gas-phase reaction Ru(acnac)3 → Ru(acnac)2 + acnac, acnac: 4-methylamino-3-penten-2-onato / a collision-limit estimate on ωB97M(2)//PBE0-D3(BJ) (remark: not checked against measurements) / log10 k∞ (s⁻¹), upper bound, 200 °C: -17.2 / log10 k∞ (s⁻¹), upper bound, 300 °C: -10.4 / log10 k∞ (s⁻¹), upper bound, 400 °C: -5.7
the aqueous cleavage of the Si-O bond of Si(CH3)2F-OSiH3 (a cluster model of a low-k organosilicate) by H3PO4, 3 further explicit waters, etchant at 1 mol/L, associative path / r²SCAN-D4/SMD//B3LYP-D4 (remark: this method missed its lab check) / ΔG‡ at 25 °C (maximum rise in G from the reactants or any prior minimum): 78.4 kJ/mol / log10 k (Eyring, per bond, k in s⁻¹, 25 °C, 1 M etchant): -0.9
aqueous cleavage of the Si-N bond of Si(NH2)3-NH2 (a cluster model of silicon nitride) by HO2⁻ (keeping its O-O bond), 3 additional explicit water molecules, 1 M etchant, associative mechanism / ωB97M-V/SMD//B3LYP-D4 (remark: this method missed its lab check) / ΔEel of the Si–N bond-breaking transition state TS3 vs. separated reactants: -40.5 kJ/mol / electronic energy of the product complex relative to the isolated reactants: -94.2 kJ/mol
amorphous Al2O3 bearing 7.2 fluorine atoms per square nanometer, surface Al atom (bonded to F and 3 O, and to C of the adsorbate; 1.4 Å below the adsorbate-free surface's top heavy atom) beside intact adsorbed AlMe3, adsorption density 0.90 nm⁻² / r²SCAN+rVV10 (remark: one small patch, and a learned potential made the glass; the surface is metastable, as it has a lower form; partly dissociated, with a bond stretched by over 18%; at best metastable, as a reacted form is lower; a bond of the surface opens) / Al-F bond distance: 1.83 angstrom / shortest Al–O bond: 1.86 angstrom / longest Al–O bond: 1.97 angstrom / Al–C bond length to the adsorbate: 2.01 angstrom
H interstitial in low-density amorphous InGaZnO4 (5.24 g/cm³), N = 168 atoms, sample 5 / DD-PBE0 (remark: a learned potential made the glass; not checked against measurements) / Ec − E(+1/-1) between the ground-state sites of the two charge states (q = -1: hydride only): -0.20 eV / defect level +1/-1 below EC (positive = below the CBM), with each charge state at its minimum-energy site: 0.11 eV
Sn_i in amorphous TiN, inserted into the largest voids, then relaxed, average over sites / RPBE on r²SCAN geometries (remark: the same calculation in r2SCAN missed its lab check; a learned potential made the glass; the glass settled further at some sites; single hops understate the barrier to diffusion) / energy barrier of the most facile single hop: 2.02 eV / solution energy at the transition state of the lowest-barrier hop (bulk Sn reference): 3.51 eV
NH2/NH-terminated β-Si3N4(0001) (6.0 NH2 nm⁻², 6.0 NH nm⁻²), band of the Si-N stretch of NH2 bonded to Si (mixed with the motion of the slab's own bonds; 2 modes per cell) at the reacting site before the step N-H* + HfCp(NMe2)3 → N-Hf(C5H5)(NMe2)2* + HNMe2, in-plane cell area of 1.5 nm² / r²SCAN+rVV10 (remark: not checked against measurements) / absolute IR intensity A per cell (E-field perpendicular to the surface): 45 km/mol
diamond (carbon), point defect Te_C, charge state +2, free-carrier scattering neglected, defect concentration 1 × 10²⁰ cm⁻³ / HSE06 (partly with r²SCAN force constants) + T-matrix and Boltzmann transport (remark: the same calculation in r2SCAN missed its lab check on dopants that give free carriers; from a small supercell, whose images affect the defect strongly) / average defect scattering rate of 4 THz phonons from mass contrast alone: 7.1 ns⁻¹ / average defect scattering rate of 6 THz phonons from mass contrast alone: 140 ns⁻¹ / average defect scattering rate of 8 THz phonons from mass contrast alone: 890 ns⁻¹ / average defect scattering rate of 12 THz phonons from mass contrast alone: 100 ns⁻¹ / average defect scattering rate of 16 THz phonons from mass contrast alone: 60 ns⁻¹ / average defect scattering rate of 24 THz phonons from mass contrast alone: 75 ns⁻¹
Ru(tmm)(CO)2 adsorbed on Ru(0001) precovered with 9.8 O per nm², 1.02 nm² cell, tmm: trimethylenemethane / r²SCAN+rVV10//rev-vdW-DF2 (remark: the same calculation in rev-vdW-DF2 missed its lab check on clean surfaces) / formation energy ΔEf with respect to solid ruthenium and gaseous CH4, H2O and H2: 7.47 eV / E_ads − E_ads(clean surface), positive if weaker: 1.57 eV
gas-phase dissociative ionization e⁻ + GaH2(NEtMe) → GaH(NEtMe)⁺ + H + 2 e⁻ / r²SCAN-D4//ωB97X-D3(BJ) (remark: not checked against measurements) / thermodynamic threshold (T = 0 K): 9.71 eV
the reaction NH3* + F* → NH2* + HF* on Al/Ir-terminated IrAl(110) / harmonic transition-state theory on r²SCAN+rVV10//rev-vdW-DF2 (remark: the same calculation in rev-vdW-DF2 missed its lab check on barriers; a lower minimum lies just before the saddle) / log10 of the forward rate constant in site⁻¹ s⁻¹ at 200 °C and unit coverages: 1.0 / log10 of the forward rate constant in site⁻¹ s⁻¹ at 300 °C and unit coverages: 2.8 / log10 of the forward rate constant in site⁻¹ s⁻¹ at 400 °C and unit coverages: 4.1
pristine NiSi(010) in the Pnma setting with b as the smallest lattice parameter, surface Ni atom (bonded to 4 Si, and to S of the adsorbate; 0.1 Å above the adsorbate-free surface's top heavy atom) beside reacted SOCl2 (split into OS (on Ni and Si) and 2 × Cl (on Si)), adsorption density 0.89 nm⁻² / r²SCAN ΔSCF on r²SCAN+rVV10 geometries (remark: its lab check passed, but had no case like this; the thin slab distorts; the surface is metastable, as it has a lower form; its calibration, in a metal, may not carry over; other products may be lower) / Ni 2p3/2 core-level binding energy relative to EF (calibrated against one experimental peak): 853.00 eV
rock salt Al0.67Sc0.33N with Y on 16.7% of the cation sites, stress-free, one quasi-random Al24Sc16Y8N48 cell / DFT-r2SCAN (remark: the same calculation in r2SCAN+rVV10 missed its lab check) / total energy relative to the wurtzite structure: 139.3 meV per formula unit
aqueous GeH(GeH3)(OH)-GeH3, before any attack on the bond shown by the dash / B3LYP-D4/C-PCM / length of the Ge–Ge bond to the leaving group: 2.443 angstrom
In-Ga-Zn oxide (amorphous, 1:1:2 metal atomic ratio), O atom (neighbours Ga at 1.91 Å (which has 5 O), Zn at 2.08 Å (4 O), Zn at 2.09 Å (4 O), In at 2.21 Å (6 O); 2.25 Å from the defect) at an O vacancy (charge +2; the missing O was bonded to 1 In, 1 Ga and 2 Zn; nearest metals Zn at 1.7 Å, In at 2.3 Å, Ga at 2.5 Å, Zn at 3.1 Å and Zn at 3.3 Å) / LAK on r²SCAN geometries (remark: such values missed their lab check; a learned potential made the glass; includes a lasting rearrangement of the glass) / oxygen-17 quadrupolar coupling C_Q: -1.71 MHz / quadrupolar asymmetry parameter ηQ: 0.55
ScPd [Pm-3m] / DFT-HSE06 (remark: not checked against measurements) / ρ₀λ product (constant mean free path approximation): 7.82 ×10⁻¹⁶ Ω m²
unpassivated silicon (100) in the p(2×2) tilted-dimer structure, F atom (in FS; bonded to S) of reacted SF4 (split into FS (on Si) and 3 × F (on Si)), adsorption density 0.85 nm⁻² / r²SCAN ΔSCF on r²SCAN+rVV10 geometries (remark: not checked against measurements; other products may be lower; less sure, as electrons probably drifted into a level that the hole pulls down) / F 1s core-level shift vs. the mean of the non-equivalent S-bonded F sites in gaseous SF4: -3.98 eV / final-state (screening) part of the F 1s shift (relative to F bonded to S in gaseous SF4, the mean over its unlike such atoms): -2.83 eV
m-Hf0.5Zr0.5O2 (001) slab in vacuum (P21/c, 6 cation layers), Hf and Zr ordered in alternating planes, 2 × (O → NH) per face per 27 Å² surface cell / r²SCAN+rVV10 (remark: the same calculation in HSE06 missed its lab check; sensitive to the arrangement of H; the k-mesh can miss a band edge) / depth of the bulk valence band maximum below the higher of the two surface vacuum levels: 6.22 eV / E_vac − E_VBM(bulk) on the side with the lower vacuum level: 5.81 eV
H2O* → OH* + H* on Co(0001) / r²SCAN+rVV10//rev-vdW-DF2 (remark: the same calculation in rev-vdW-DF2 missed its lab check) / intrinsic activation energy of the surface step, from the adsorbed reactant: 0.87 eV / Ea,app (from the gas-phase reactant): 0.32 eV
gas-phase conversion of SiH3N(CH3)2 to SiH2IN(CH3)2 via protonolysis by HI with release of H2 / transition-state theory with Eckart tunneling on r²SCAN-D4//ωB97X-D3(BJ) (remark: the same calculation in ωB97M-V missed its lab check on rates) / decadic logarithm of the reaction rate constant in cm³ per molecule per second at 100 °C in the high-pressure limit: -26.0 / decadic logarithm of the reaction rate constant in cm³ per molecule per second at 200 °C in the high-pressure limit: -23.4 / decadic logarithm of the reaction rate constant in cm³ per molecule per second at 300 °C in the high-pressure limit: -21.6 / decadic logarithm of the reaction rate constant in cm³ per molecule per second at 400 °C in the high-pressure limit: -20.3
the reaction NbF5* + SiH3* → NbF4* + SiH3F* on Si-terminated NbSi2(10-12) / rev-vdW-DF2 (remark: this method missed its lab check; the saddle is only one stage's, and another may be higher; a lower path, on which other bonds change too, may exist; DFT didn't follow the whole path) / activation energy relative to the separately adsorbed reactants: 0.84 eV
an O vacancy in amorphous In-Ga-Zn oxide (In:Ga:Zn = 2:1:3), 162-atom sample no. 6, Fermi level at the conduction band minimum, against ½O2 / DD-PBE0 (remark: a learned potential made the glass; not checked against measurements) / min. E_f over sites (charge state +2): 2.35 eV / min. E_f over sites (charge state 0): 2.55 eV
isolated neutral Co–Xe atom pair, lowest-energy electronic solution found, head-on encounter, energy as ECM / scalar-relativistic ωB97M-V (remark: not checked against measurements) / apsis of the collision at 1 eV: 2.327 angstrom / apsis of the collision at 3 eV: 1.968 angstrom / apsis of the collision at 10 eV: 1.653 angstrom / apsis of the collision at 30 eV: 1.390 angstrom / apsis of the collision at 100 eV: 1.103 angstrom / apsis of the collision at 300 eV: 0.870 angstrom
the aqueous cleavage of the Si-N bond of Si(OH)3-NHSiH3 (a cluster model of silicon nitride) by OH⁻, 3 further explicit waters, etchant at 1 mol/L, associative path / ωB97M-V/C-PCM//B3LYP-D4 (remark: this method missed its lab check; the change with temperature is unreliable; ωB97M-V's Si-N barriers are far below those from measured etch rates) / log10 k (Eyring, per bond, k in s⁻¹, 80 °C, 1 M etchant): 3.9
polar orthorhombic (Pca21) HfO2 with Y on 12.5% of the cation sites and Ta on 12.5% of the cation sites, stress-free, one quasi-random Hf24Y4Ta4O64 cell, uniform polarization reversal with the polar and spacer layers swapping roles / r²SCAN+rVV10 / mean anion displacement relative to the cations: 0.566 angstrom / average dynamical charge per anion along the switching path: -1.95 e
F atom transfer from adsorbed WF2 to the Si-terminated (112) surface of tetragonal WSi2, leaving WF* / RPBE//rev-vdW-DF2 (remark: this method puts whole depositions too far uphill) / surface reaction energy ΔE, each adsorbate in its own cell: -1.38 eV
gas-phase reaction SnH3(SMe) → SnH2 + MeSH / PBE0-D3(BJ) (remark: not checked against measurements) / reaction enthalpy at 298 K: 133.6 kJ/mol / molar reaction entropy Δ_rS_m at 298 K and 1 bar: 146 J/(mol K)
gallium nitride (GaN) [P6_3mc], periodically ordered alloy containing 1 Sc_Ga per 2 Ga lattice sites, wurtzite phase, neutral GaScN2 cell with P3m1 symmetry, Sc ordered in complete (0001) layers, under uniaxial tensile stress along [0001] / DFT-r2SCAN / transverse strain along [2-1-10] at 1% tensile strain: -0.3 % / transverse strain along [2-1-10] at 2.5% tensile strain: -0.7 % / transverse strain along [2-1-10] at 5% tensile strain: -1.4 % / transverse strain along [2-1-10] at 7.5% tensile strain: -2.0 % / transverse strain along [2-1-10] at 10% tensile strain: -2.4 % / transverse strain along [2-1-10] at 12.5% tensile strain: -2.8 %
the aqueous cleavage of the Ga-As bond of Ga(OH)2(H2O)-AsH2 (a cluster model of GaAs) by acid hydrolysis with H3O⁺, 6 further explicit waters, etchant at 1 mol/L, hydrolysis / r²SCAN-D4/SMD//B3LYP-D4 (remark: this method missed its lab check; the metal has fewer neighbors than in many solids, so may react far more easily than its film; the metal may hold too few waters; ωB97M-V's barriers on metals are below measured ones) / ΔG‡ at 25 °C (maximum rise in G from the reactants or any prior minimum): 65.3 kJ/mol / log10 k (Eyring, per bond, k in s⁻¹, 25 °C, 1 M etchant): 1.4
gaseous Ir(C5Me5)(CO), name: carbonyl(pentamethylcyclopentadienyl)iridium / binary-encounter-Bethe (BEB) theory on Hartree-Fock orbitals with an ωB97M-V threshold (remark: not checked against measurements; Hartree-Fock's electronic state may differ from DFT's; a ground state's spin is unsure) / electron collisional ionisation rate coefficient in a Maxwellian plasma with kT_e = 2 eV: 1.7e-15 m³/s / electron collisional ionisation rate coefficient in a Maxwellian plasma with kT_e = 3 eV: 8.9e-15 m³/s / electron collisional ionisation rate coefficient in a Maxwellian plasma with kT_e = 5 eV: 4.6e-14 m³/s / electron collisional ionisation rate coefficient in a Maxwellian plasma with kT_e = 10 eV: 2.2e-13 m³/s
Si–Ge bond cleavage in SiH2(OH)-Ge(SiH3)3 (a cluster model of SiGe) by HF2⁻ in aqueous solution, 3 additional explicit water molecules, 1 M etchant, associative mechanism / r²SCAN-D4/SMD//B3LYP-D4 (remark: this method missed its lab check; no saddle was found, so a constrained structure stands in for it) / ΔG of TS1 for Si-F bond formation at 25 °C with respect to the separate reactants: 64.9 kJ/mol
magnesium- and tantalum-codoped wurtzite AlN, with 33.3% and 16.7% of cation sites occupied, respectively, zero stress, one Al24Mg16Ta8N48 special quasirandom structure (SQS) / r²SCAN+rVV10 / mass density: 4.702 g/cm^3 / effective polar phonon frequency normal to the c axis: 596 cm^-1 / effective polar phonon frequency for E ∥ c: 481 cm^-1